First-principles data

Q: What does PBE give for CaMgH4 (P21/m) (-1.5% biaxial strain in the (010) plane)?
A: The lowest optical phonon at the zone centre (negative if imaginary) is 110.7 cm⁻¹.

Task: estimate the PBE result for ZrMoN2 (P-6m2).
Answer: density of states within about 0.2 eV of the Fermi level 0.251 states/eV per atom and mean Fermi velocity 2.391 10⁵ m/s